Simulation summary

1. Fe2OS (space group R3m): SCAN (remark: doubtful) electronic density of states near the Fermi level (within about 0.2 eV) 0.460 states/eV per atom
2. ScZr₂V (space group Pmm2): PET-OMat-S (machine-learned potential) (remark: without LO-TO splitting) maximum zone-center phonon frequency (no LO-TO splitting) 216 1/cm